Computed values

[r2SCAN+rVV10] CdGdRbSe3 (Cmcm, #63): calculated smallest direct band-gap energy E_g,dir = 2.55 eV
[r2SCAN+rVV10] Al2InTlBr8 (R-3, #148): electric field gradient (EFG) V_zz at thallium nuclei = -6.84 ×10²¹ V/m², asymmetry parameter η of the Tl EFG tensor = 0.00, electric field gradient (EFG) V_zz at indium nuclei = 0.27 ×10²¹ V/m², asymmetry parameter η of the In EFG tensor = 0.00, unsigned quadrupole coupling constant (QCC) of In = 5.11 MHz, highest nuclear quadrupole resonance frequency of indium = 0.852 MHz